DFT results

## amorphous InGaZnO4 with a low mass density of 4.75 g cm⁻³, O atom (bonded to 1 Ga and 3 Zn; to 1 Ga and 2 Zn without the defect; 3.57 Å from the defect) at an O vacancy holding one H (charge +1; as H on metal; the missing O was bonded to 2 Ga and 1 Zn; nearest metals Zn at 2.0 Å, Ga at 2.5 Å, Ga at 3.3 Å, In at 3.6 Å and In at 3.7 Å)
DFT-r2SCAN results
remark: such values missed their lab check; a learned potential made the glass; includes a lasting rearrangement of the glass; the sign means little, as η is near 1
NQCC C_Q for ¹⁷O: 3.73 MHz
EFG asymmetry parameter η: 0.98

## In-Ga-Zn oxide (amorphous, 2:3:1 metal atomic ratio), O atom (bonded to 3 Ga at 1.89 to 1.92 Å), quenched sample no. 1, free of defects
LAK on r2SCAN geometries results
remark: such values missed their lab check; a learned potential made the glass
NQCC C_Q for ¹⁷O: 5.57 MHz

## amorphous In-Ga-Zn oxide (In:Ga:Zn = 3:1:2), O atom (bonded to 3 In and 1 Zn at 2.10 to 2.19 Å), defect-free, quenched sample 3
HSE06 on r2SCAN geometries results
remark: such values missed their lab check; a learned potential made the glass
NQCC C_Q for ¹⁷O: -1.24 MHz

## In-Ga-Zn oxide (amorphous, 1:3:6 metal atomic ratio), O atom (bonded to 2 In and 2 Zn; 3.18 Å from the defect) at interstitial H (charge -1; as a hydroxyl; nearest metals Zn at 2.4 Å, Zn at 2.4 Å, Zn at 2.6 Å, Zn at 2.7 Å and In at 2.7 Å)
HSE06 on r2SCAN geometries results
remark: such values missed their lab check; a learned potential made the glass; it may ionize in a larger cell; metals trap two of the electrons, and in HSE06 such forms are almost never as stable as charge +1
NQCC C_Q for ¹⁷O: 1.15 MHz

## In-Ga-Zn oxide (amorphous, 2:1:3 metal atomic ratio), O atom (bonded to 2 In and 2 Zn; 2.65 Å from the defect) at an O vacancy holding one H (charge -1; as H on metal; the missing O was bonded to 1 In, 1 Ga and 2 Zn; nearest metals In at 1.9 Å, Ga at 1.9 Å, Zn at 2.4 Å, Zn at 2.4 Å and Zn at 3.4 Å)
LAK on r2SCAN geometries results
remark: such values missed their lab check; a learned potential made the glass; it may ionize in a larger cell; metals trap two of the electrons, and in HSE06 such forms are almost never as stable as charge +1
NQCC C_Q for ¹⁷O: 2.33 MHz

## amorphous ternary oxide containing indium and gallium in a mole ratio of 1 to 2, O atom (bonded to 2 In and 1 Ga; 3.77 Å from the defect) at an O vacancy (charge +2; the missing O was bonded to 1 In and 2 Ga; nearest metals Ga at 1.7 Å, Ga at 1.9 Å, In at 2.2 Å, In at 3.2 Å and Ga at 3.5 Å)
DFT-r2SCAN results
remark: such values missed their lab check; a learned potential made the glass; the sign means little, as η is near 1
NQCC C_Q for ¹⁷O: 4.15 MHz
EFG asymmetry parameter η: 0.99

## amorphous In-Zn oxide (In:Zn = 1:3), O atom (bonded to 4 Zn; 3.26 Å from the defect) (the lower in coupling of 2 such) at an O vacancy holding one H (charge -1; as H on metal; the missing O was bonded to 1 In and 3 Zn; nearest metals Zn at 1.5 Å, Zn at 2.0 Å, Zn at 2.1 Å, In at 2.1 Å and In at 3.5 Å)
LAK on r2SCAN geometries results
remark: such values missed their lab check; a learned potential made the glass; it may ionize in a larger cell; metals trap two of the electrons, and in HSE06 such forms are almost never as stable as charge +1
NQCC C_Q for ¹⁷O: -1.76 MHz

## In-Ga-Zn oxide (amorphous, 1:1:2 metal atomic ratio), O atom (bonded to 3 In and 1 Zn; 3.01 Å from the defect) at an O vacancy (charge +2; the missing O was bonded to 1 Ga and 2 Zn; nearest metals Zn at 1.9 Å, Zn at 2.1 Å, Ga at 2.6 Å, Ga at 3.1 Å and Zn at 3.2 Å)
HSE06 on r2SCAN geometries results
remark: such values missed their lab check; a learned potential made the glass
NQCC C_Q for ¹⁷O: 3.79 MHz

## In-Ga-Zn oxide (amorphous, 4:2:3 metal atomic ratio), O atom (bonded to 2 In and 1 Zn; 2.67 Å from the defect) at an O vacancy (charge +2; the missing O was bonded to 4 In; nearest metals In at 2.3 Å, In at 2.3 Å, In at 2.6 Å, In at 2.6 Å and In at 3.3 Å)
LAK on r2SCAN geometries results
remark: such values missed their lab check; a learned potential made the glass
NQCC C_Q for ¹⁷O: 4.85 MHz

## non-crystalline Ga2O3, O atom (bonded to 3 Ga at 1.78 to 2.27 Å), quenched sample no. 1, free of defects
HSE06 on r2SCAN geometries results
remark: such values missed their lab check; a learned potential made the glass; the sign means little, as η is near 1
NQCC C_Q for ¹⁷O: 6.07 MHz

## In-Ga-Zn oxide (amorphous, 3:2:1 metal atomic ratio), O atom (bonded to 2 In and 1 Ga at 1.81 to 2.28 Å), quenched sample no. 2, free of defects
DFT-r2SCAN results
remark: such values missed their lab check; a learned potential made the glass
NQCC C_Q for ¹⁷O: 5.06 MHz
EFG asymmetry parameter η: 0.68

## amorphous ternary oxide containing indium and gallium in a mole ratio of 2 to 1, O atom (bonded to 1 In and 2 Ga; 2.75 Å from the defect) at an O vacancy (charge +2; the missing O was bonded to 1 In and 2 Ga; nearest metals Ga at 2.3 Å, Ga at 2.4 Å, In at 2.4 Å, Ga at 3.1 Å and Ga at 3.1 Å)
LAK on r2SCAN geometries results
remark: such values missed their lab check; a learned potential made the glass; the structure isn't a minimum in HSE06; includes a lasting rearrangement of the glass
NQCC C_Q for ¹⁷O: 5.75 MHz